AgF in P63/mmc, neutral F vacancy, 36-atom cell | DFT (PBEsol) | mean density of states in a window of roughly ±0.4 eV centred on EF 0.061 states/eV per atom
Y8C3NS4 in R-3m | HSE03 | mean density of states in a window of roughly ±0.4 eV centred on EF 0.133 states/eV per atom